With r2SCAN+rVV10 with HSE06 band edges, we obtain for cubic BAs(110) with a 3C-Ag(110) overlayer (remark: this method failed a lab check: a barrier's change between two metals on one substrate) a Schottky barrier to the conduction band of 1.35 eV and a Schottky barrier to the valence band of 0.405 eV.